the reaction MoO2(CH3)F* → MoO2F* + CH3* on Mo(110) | optB88-vdW//rev-vdW-DF2 (remark: this method puts whole depositions too far uphill) | energy of reaction with all species adsorbed separately: -0.55 eV
model SiOCH: methylated a-SiO2, 2.8 Si-CH3 nm⁻², 1.4 OH nm⁻², reaction O-H* + SiH2(NEt2)2 → O-SiH(NEt2)2* + H2 (SiH2(NEt2)2 = bis(diethylamino)silane), A = 1.45 nm² per cell | r2SCAN+rVV10 (remark: not checked against measurements; one patch of a glass that a learned potential made; the slab may have a lower form) | reaction energy with the products still adsorbed, referenced to the separated reactants: -1.88 eV | reaction energy to the fully separated products, referenced to the separated reactants: -1.82 eV | energy required to desorb the gaseous product: 0.06 eV
Si(110) with H termination away from the reaction site, reaction SnH3* → SnH* + H2(g) (elimination from an adsorbed fragment; the group's H leaves with one of its own H atoms) at two bonded surface atoms (Si-SnH3 and Si-H), A = 1.25 nm² per surface cell | r2SCAN+rVV10 (remark: not checked against measurements; the surface rearranged as it relaxed) | E_rxn to fully separated products: 0.58 eV | surface reaction energy excluding product desorption: 0.48 eV | energy of desorption of the gaseous product: 0.10 eV
elementary step RhO(acac)* → O* + Rh(acac)* over Rh(211), acac: acetylacetonate | r2SCAN+rVV10//rev-vdW-DF2 (remark: this method puts whole depositions too far uphill; the slab's lower magnetic state isn't used) | energy of reaction with all species adsorbed separately: 0.02 eV